r2SCAN run on a-GaZnO (Ga:Zn = 2:1), Ga atom (bonded to 5 O; to 4 O without the defect; 3.40 Å from the defect) at an O vacancy (charge +2; the missing O was bonded to 2 Ga and 1 Zn; nearest metals Zn at 2.2 Å, Ga at 2.9 Å, Ga at 3.4 Å, Ga at 3.4 Å and Zn at 3.4 Å) (remark: not checked against measurements; a learned potential made the glass; includes a lasting rearrangement of the glass; without the cell's charged background, about 0.2 eV higher per unit of positive charge; with the core hole its sign may differ) finished: Ga 1s binding energy shift without final-state effects, relative to the Ga average in the defect-free film = -0.12 eV, initial-state Ga 1s core-level binding energy shift relative to the same atom in the defect-free structure = -0.27 eV
r2SCAN run on a-GaZnO (Ga:Zn = 1:1), Ga atom (bonded to 4 O; 3.73 Å from the defect) at an O vacancy holding two H (charge +2; as one H on metal and a hydroxyl; the missing O was bonded to 2 Ga and 1 Zn; nearest metals Ga at 1.8 Å, Zn at 2.2 Å, Ga at 2.9 Å, Zn at 3.1 Å and Ga at 3.2 Å) (remark: not checked against measurements; a learned potential made the glass; without the cell's charged background, about 0.2 eV higher per unit of positive charge; with the core hole its sign may differ) finished: Ga 1s binding energy shift without final-state effects, relative to the Ga average in the defect-free film = 0.12 eV, initial-state Ga 1s core-level binding energy shift relative to the same atom in the defect-free structure = 0.07 eV
r2SCAN run on a-InGaO (In:Ga = 1:5), Ga atom (bonded to 4 O; 3.61 Å from the defect) at an O vacancy holding two H (charge 0; as two H on metals; the missing O was bonded to 1 In and 2 Ga; nearest metals Ga at 2.0 Å, In at 2.0 Å, Ga at 2.4 Å, Ga at 3.0 Å and Ga at 3.2 Å) (remark: not checked against measurements; a learned potential made the glass; with the core hole its sign may differ) finished: Ga 1s binding energy shift without final-state effects, relative to the Ga average in the defect-free film = 0.17 eV, initial-state Ga 1s core-level binding energy shift relative to the same atom in the defect-free structure = -0.04 eV
r2SCAN run on amorphous oxide with a metal composition of In:Ga:Zn = 1:2:1, Ga atom (bonded to 5 O; 3.97 Å from the defect) at interstitial H (charge -1; as H on metal; nearest metals Zn at 1.6 Å, Zn at 1.8 Å, Zn at 2.9 Å, In at 3.3 Å and Ga at 3.5 Å) (remark: not checked against measurements; a learned potential made the glass; usually not the lowest form at this charge; includes a lasting rearrangement of the glass; without the cell's charged background, about 0.2 eV higher per unit of positive charge; with the core hole its sign may differ) finished: Ga 1s binding energy shift without final-state effects, relative to the Ga average in the defect-free film = -0.15 eV, initial-state Ga 1s core-level binding energy shift relative to the same atom in the defect-free structure = -0.21 eV
r2SCAN run on a-GaZnO (Ga:Zn = 5:1), Ga atom (bonded to 4 O; 2.98 Å from the defect) at interstitial H (charge -1; as H on metal; nearest metals Ga at 1.7 Å, Ga at 1.8 Å, Ga at 2.8 Å, Ga at 3.0 Å and Ga at 3.6 Å) (remark: not checked against measurements; a learned potential made the glass; usually not the lowest form at this charge; includes a lasting rearrangement of the glass; without the cell's charged background, about 0.2 eV higher per unit of positive charge; with the core hole its sign may differ) finished: Ga 1s binding energy shift without final-state effects, relative to the Ga average in the defect-free film = -0.24 eV, initial-state Ga 1s core-level binding energy shift relative to the same atom in the defect-free structure = -0.06 eV
r2SCAN run on amorphous In-Ga-Zn oxide (In:Ga:Zn = 2:3:1), Ga atom (bonded to 4 O; 3.83 Å from the defect) at an O vacancy holding two H (charge +2; as one H on metal and a hydroxyl; the missing O was bonded to 2 In and 2 Ga; nearest metals Ga at 1.9 Å, Ga at 2.4 Å, In at 2.5 Å, In at 3.0 Å and In at 3.4 Å) (remark: not checked against measurements; a learned potential made the glass; without the cell's charged background, about 0.2 eV higher per unit of positive charge; with the core hole its sign may differ) finished: Ga 1s binding energy shift without final-state effects, relative to the Ga average in the defect-free film = 0.45 eV, initial-state Ga 1s core-level binding energy shift relative to the same atom in the defect-free structure = 0.14 eV
r2SCAN run on InGaZnO4 in the amorphous state, Ga atom (bonded to 5 O; 3.92 Å from the defect) at an O vacancy with one H 2.1 Å away (charge -1; as H on metal; the missing O was bonded to 1 Ga and 2 Zn; the metals nearest to the vacant site are Zn at 1.4 Å, Ga at 1.6 Å, Zn at 2.8 Å, Zn at 3.4 Å and Zn at 3.6 Å) (remark: not checked against measurements; a learned potential made the glass; metals trap two of the electrons, and in HSE06 such forms are almost never as stable as charge +1; without the cell's charged background, about 0.2 eV higher per unit of positive charge; with the core hole its sign may differ) finished: Ga 1s binding energy shift without final-state effects, relative to the Ga average in the defect-free film = 0.12 eV, initial-state Ga 1s core-level binding energy shift relative to the same atom in the defect-free structure = 0.00 eV
r2SCAN run on amorphous Ga2O3, Ga atom (bonded to 6 O; 2.54 Å from the defect) at interstitial H (charge +1; as a hydroxyl; nearest metals Ga at 2.5 Å, Ga at 2.5 Å, Ga at 2.6 Å, Ga at 2.8 Å and Ga at 2.8 Å) (remark: not checked against measurements; a learned potential made the glass; without the cell's charged background, about 0.2 eV higher per unit of positive charge; with the core hole its sign may differ) finished: Ga 1s binding energy shift without final-state effects, relative to the Ga average in the defect-free film = -0.29 eV, initial-state Ga 1s core-level binding energy shift relative to the same atom in the defect-free structure = 0.12 eV
r2SCAN run on amorphous In-Ga oxide (In:Ga = 1:2), Ga atom (with a share of the trapped electrons; neighbours O at 1.89, 1.92 and 2.04 Å; nearest metal Ga at 2.41 Å; 1.59 Å from the defect) at an O vacancy (charge 0; the missing O was bonded to 3 Ga; nearest metals Ga at 1.6 Å, Ga at 2.0 Å, Ga at 2.1 Å, In at 3.3 Å and Ga at 3.4 Å) (remark: not checked against measurements; a learned potential made the glass; includes a lasting rearrangement of the glass; with the core hole its sign may differ) finished: Ga 1s binding energy shift without final-state effects, relative to the Ga average in the defect-free film = 0.12 eV, initial-state Ga 1s core-level binding energy shift relative to the same atom in the defect-free structure = 0.38 eV
r2SCAN run on amorphous oxide with a metal composition of In:Ga:Zn = 3:2:1, Ga atom (bonded to 4 O; 2.70 Å from the defect) at interstitial H (charge -1; as a hydroxyl; nearest metals Ga at 2.3 Å, Zn at 2.6 Å, In at 2.7 Å, Ga at 2.7 Å and Ga at 3.0 Å) (remark: not checked against measurements; a learned potential made the glass; it may ionize in a larger cell; metals trap two of the electrons, and in HSE06 such forms are almost never as stable as charge +1; without the cell's charged background, about 0.2 eV higher per unit of positive charge; with the core hole its sign may differ) finished: Ga 1s binding energy shift without final-state effects, relative to the Ga average in the defect-free film = 0.14 eV, initial-state Ga 1s core-level binding energy shift relative to the same atom in the defect-free structure = 0.29 eV